Calculations on CrNi2Rh [P4/mmm] with r²SCAN (remark: doubtful) yield a cell parameter a of 3.618 Å, a lattice constant c of 3.663 Å, a crystal density of 9.433 g cm⁻³ and an average nearest-neighbour interatomic distance of 2.558 Å.
With HSE06, we obtain for Sc$_4$CSeS$_2$ [F222] a computed band gap of 0.00 eV.